- (Zn, H) co-doped rutile TiO$_2$ (1 Ti-site Zn and 2 interstitial H in 8 f.u.), space group Cm, lowest-energy configuration sampled, fully relaxed at zero pressure: DFT (LDA) (remark: not checked against measurements) calculated bandgap 2.4 eV
- wurtzite GaN doped with Ge (18.8% of cation sites), charge-compensated by cation vacancies (6.25% of cation sites), stress-free, single Ga$_{36}$Ge$_9$N$_{48}$ special quasirandom structure, collective polarization reversal through the hexagonal-BN-like intermediate: HSE06 on r²SCAN+rVV10 geometries calculated bandgap (at the transition state) 2.5 eV
- ZrO$_2$ in the tetragonal P42/nmc phase, lattice-matched to the polar phase's (001) plane under +1% biaxial strain, in its own preferred orientation by energy: DFT (LDA) (remark: not checked against measurements) calculated bandgap 4.1 eV
- wz-AlN:La (8.33 at.% of cations) with La in unbroken [0001] columns, Al$_{44}$La$_4$N$_{48}$ supercell, cell shape and volume relaxed to zero stress: hybrid DFT (HSE06) (remark: this method missed its lab check) calculated bandgap (counting any defect levels) 4.6 eV
- wurtzite Al$_{0.75}$Sc$_{0.25}$N alloyed with Zn and Si at 8.33% and 8.33% of the cation sites, respectively, zero external stress, random alloy modelled by one Al$_{28}$Sc$_{12}$Si$_4$Zn$_4$N$_{48}$ SQS: DFT (PBEsol) (remark: the same calculation in HSE06 missed its lab check) calculated bandgap (counting any defect levels) 2.5 eV
- wurtzite GaN with 41.7% Sc on the cation sublattice, (0001) film, in-plane biaxial strain -1%, a single quasi-random Ga$_{28}$Sc$_{20}$N$_{48}$ configuration: HSE06 on r²SCAN+rVV10 geometries (remark: this method missed its lab check) calculated bandgap (counting any defect levels) 4.0 eV
- wurtzite Al0.75Sc0.25N with Y on 16.7% of the cation sites, (0001) film at 0% biaxial strain, one quasi-random Al28Sc12Y8N48 cell: HSE06 on r²SCAN+rVV10 geometries (remark: this method missed its lab check) calculated bandgap (counting any defect levels) 4.2 eV
- MgO with the sodium chloride structure, (111) layer biaxially strained by +1%, R$\bar{3}$m space group: DD-PBE0 on r²SCAN+rVV10 geometries (remark: not checked against measurements) calculated bandgap 7.8 eV
- Ruddlesden-Popper Sr$_2$TiO$_4$ with 2 La_Sr + 2 Sc_Ti in a supercell of 4 formula units, lowest arrangement found, stress-free, space group Pc: DD-PBE0 on r²SCAN+rVV10 geometries (remark: not checked against measurements) calculated bandgap 5.0 eV
- 5-layer stack of BN in Ab Bc Ca Ab Ba stacking, stacking order: bottom → top, anions: uppercase: r²SCAN+rVV10 (remark: not checked against measurements) calculated bandgap 4.5 eV
- Hf$_{0.5}$Zr$_{0.5}$O$_2$ in the tetragonal P42/nmc structure with Ca replacing 6.25% of the cations, charge-balanced by vacancies on 3.12% of the O sites, in-plane lattice fixed to the polar phase's (001) plane at -2% biaxial strain, most stable orientation of this phase, one Hf$_{15}$Zr$_{15}$Ca$_2$O$_{62}$ special quasirandom structure: HSE06 on r²SCAN+rVV10 geometries (remark: not checked against measurements; the tetragonal cell is distorted, and is tetragonal only on average) calculated bandgap (counting any defect levels) 5.5 eV
- t-phase ZrO$_2$ (space group P42/nmc) with 6.25 cation% La and 6.25 cation% Nb, zero external stress, random alloy modelled by one Zr$_{28}$La$_2$Nb$_2$O$_{64}$ SQS: HSE06 on r²SCAN+rVV10 geometries (remark: not checked against measurements) calculated bandgap (counting any defect levels) 4.8 eV
- antipolar orthorhombic (Pbca) Hf0.25Zr0.75O2 with uncompensated vacancies on 3.12% of the O sites, stress-free, one quasi-random Zr24Hf8O62 cell: HSE06 on r²SCAN+rVV10 geometries (remark: not checked against measurements) calculated bandgap (counting any defect levels) 2.2 eV
- polar orthorhombic (Pca21) Hf0.5Zr0.5O2, clamped to the polar phase's (001) plane at +1% biaxial strain, in its own lowest orientation, one quasi-random Hf16Zr16O64 cell: HSE06 on r²SCAN+rVV10 geometries (remark: not checked against measurements) calculated bandgap 5.7 eV
- 180° domain wall on (100) in polar orthorhombic (Pca21) Hf$_{0.5}$Zr$_{0.5}$O$_2$, with the tetragonal pattern kept and the polar layers in register, cations ordered in planes that alternate along c, at -1% biaxial strain across the polar axis: r²SCAN+rVV10 (remark: not checked against measurements) calculated bandgap (of a single domain, on the supercell's k-mesh) 4.5 eV, calculated bandgap (with the walls, on the supercell's k-mesh) 4.2 eV, E$_{VBM}$ − E$_{VBM}$(single domain) 0.18 eV, CBM relative to the single-domain CBM -0.14 eV
- perovskite BaTiO3 with 2 La for Ba and 1 Ba vacancy in 8 formula units, lowest arrangement found, stress-free, space group Cm: r²SCAN+rVV10 (remark: not checked against measurements) calculated bandgap 2.5 eV